CoCu (space group Pmmn) / TPSS (remark: doubtful: it includes the strain energy of another functional's geometry) / ΔE_f: 0.12 eV/atom
GePbO2 (space group P4mm) / r²SCAN+rVV10 (remark: doubtful: it includes the strain energy of another functional's geometry) / ΔE_f: -1.26 eV/atom
TiSiO4 (space group P-421m, tetragonal) / r2SCAN meta-GGA (remark: doubtful: it includes the strain energy of another functional's geometry) / ΔE_f: -3.04 eV/atom
ordered Hf0.25Zr0.75Se2 (space group Cmmm, orthorhombic) / MACE-MPA-0 (machine-learned potential) / ΔE_f: -1.05 eV/atom
Ba2SnTiO6 (space group Pmm2) / DFT (PBE) / ΔE_f: -2.63 eV/atom
Hg3PO4Cl (space group P213) / DFT (PBEsol) / ΔE_f: -1.19 eV/atom
Cu2InAlO4 (space group P-3m1, trigonal) / SevenNet-0 (machine-learned potential) / ΔE_f: -1.54 eV/atom
ordered InSe0.75S0.25 (space group Pm, monoclinic) / SevenNet-l3i5+D3(BJ) (machine-learned potential) / ΔE_f: -0.52 eV/atom
NaGaBr4 (space group Cmcm, orthorhombic) / r2SCAN meta-GGA (remark: doubtful: it includes the strain energy of another functional's geometry) / ΔE_f: -1.37 eV/atom
Ga7PAs5Sb (space group R3m) / DFT-LDA / ΔE_f: -0.29 eV/atom
Ta3NbC2 (space group P21/m) / DFT (PBEsol) / ΔE_f: -0.64 eV/atom
Cu3Mn3BiSb2 (space group P3m1) / SevenNet-0 (machine-learned potential) / ΔE_f: 0.12 eV/atom
Ti2Nb3CrN6 (space group P3m1, trigonal) / DFT (PBE) (remark: doubtful: it includes the strain energy of another functional's geometry) / ΔE_f: -1.33 eV/atom
Ba4Sb3 (space group I-43d, cubic) / DFT (PBEsol) / ΔE_f: -1.05 eV/atom
Sn2CSi (space group P-4m2, tetragonal) / PET-MAD-S 1.6 (machine-learned potential) / ΔE_f: 0.64 eV/atom
Hf2Fe3Si (space group P63/mmc, hexagonal) / DFT (PBE) / ΔE_f: -0.58 eV/atom
CsInCl4 (space group R-3m, rhombohedral) / DFT (PBEsol) / ΔE_f: -1.30 eV/atom
SrAl2HfO6 (space group Imm2) / DFT (PBEsol) (remark: doubtful: it includes the strain energy of another functional's geometry) / ΔE_f: -3.18 eV/atom
B3Al2As5 (space group C2) / r2SCAN meta-GGA / ΔE_f: -0.16 eV/atom
GaSn (space group P63/mmc, hexagonal) / DFT (PBE) / ΔE_f: 0.06 eV/atom
Lu2InGaO6 (space group P-6m2, hexagonal) / DFT-LDA (remark: doubtful: it includes the strain energy of another functional's geometry) / ΔE_f: -3.06 eV/atom
LaTaO4 (space group Cmc21, orthorhombic) / DFT (PBE) / ΔE_f: -3.26 eV/atom
SnZnO2 (space group P4mm, tetragonal) / DFT-LDA / ΔE_f: -1.35 eV/atom
CoCu4 (space group P-1, triclinic) / r2SCAN meta-GGA (remark: doubtful: it includes the strain energy of another functional's geometry) / ΔE_f: 0.11 eV/atom